Simulation summary

Calculations on Si solute atom in the Σ7 (321)/[1̄11] symmetric tilt GB in face-centred cubic Cu (Cu substitutional site, 1.1 Å off the boundary plane, 1 solute/0.96 nm²) with r2SCAN (remark: this method missed its lab check) yield a solute segregation energy, referenced to a substitutional site in bulk Cu (negative values favour segregation) of -0.13 eV.